1. InAl$_2$P$_2$Sb (Cm), $\mathrm{Se_{P}}$ center (next to 3 Al and 1 In), substitution level 1/12: WC calculated largest eigenvalue gap in the neighborhood of the Fermi level 0.969 eV, calculated E$_{gap}$ (HOMO-LUMO) 0.000 eV
2. K3LaBr6 (R-3), (11-20) surface, 8.2 Å film: HSE ionization energy 6.9 eV
3. copper molybdate (Cmcm), neutral $\mathrm{V_{Mo}}$ center, supercell of 36 atoms: r2SCAN+rVV10 net spin magnetic moment per cell 10 Bohr magnetons, largest on-site spin moment 0.968 Bohr magnetons
4. TiTaCu (P4/nmm), neutral C interstitial, 24-atom cell: vdW-DF2 near-Fermi-level density of states (DOS, window half-width ≈ 0.4 eV) 0.856 states/eV per atom
5. Ta2NbW3 (Cmmm): r²SCAN length of lattice vector a 4.573 Å, length of lattice vector b 13.67 Å, c 6.446 Å, mass density 16.59 g/cc, mean NN distance 2.788 Å, shortest interatomic contact 2.784 Å
6. Ba$_2$PbB$_6$O$_{12}$ (R$\bar{3}$), $\mathrm{La_{Ba}}$ center, substitution level 1/4: r²SCAN net spin magnetic moment per cell 1 Bohr magnetons, largest on-site spin moment 0.188 Bohr magnetons
7. (110)-oriented Mg$_2$IrZn$_2$ surface (C2/c), 8.5-Å-thick slab: r²SCAN mean NN distance 2.542 Å, film thickness (nucleus to nucleus) 7.364 Å, shortest interatomic contact 2.474 Å
8. Mg$_2$HfO$_4$ (C2/m): r2SCAN+rVV10 (remark: doubtful: it includes the strain energy of another functional's geometry) E$_{form}$ -3.4 eV per atom
9. (0001)-oriented TaW$_2$Mo$_2$ surface (R$\bar{3}$m), 9.1-Å-thick slab: OFR2 (remark: doubtful: it includes the strain energy of another functional's geometry) γ$_{surf}$ 3.2 J/m2
10. Ag$_{10}$In$_3$SnSb$_2$ (Pm), neutral $\mathrm{V_{Ag}}$ center (site 1 of 10), supercell of 32 atoms: GGA-PBEsol near-Fermi-level density of states (DOS, window half-width ≈ 0.4 eV) 0.329 states/eV per atom
11. Sc$_5$IrIn$_4$ (P4/mmm): GGA-PBEsol (remark: doubtful: the k-mesh, or the interpolation on it, may be too coarse) near-Fermi-level density of states (DOS, window half-width ≈ 0.2 eV) 0.635 states/eV per atom
12. (10$\bar{1}$1)-oriented Ta$_7$Ni$_6$ surface (R$\bar{3}$m), 4.2-Å-thick slab: HSE workfunction 4.3 eV